Computed values

With EAM (force field), we obtain for AgMo3 [R-3m] an isotropic Poisson ratio (VRH) of 0.312, an aggregate compressional wave velocity V_P of 5.732 km/s, a polycrystalline transverse sound velocity of 2.994 km/s and a θ_D^el of 392.9 K. Calculations on Mg6PdSb [Amm2] with DFT (r2SCAN) yield a volumetric mass density of 3.688 g/cc, an average nearest-neighbor distance ⟨d_NN⟩ of 2.858 Å, a lattice parameter along the a axis of 4.870 Å, a b lattice parameter of 6.170 Å, a length of lattice vector c of 11.21 Å and a ⟨d_NN⟩ (Pd site, 8-fold coordination) of 2.879 Å.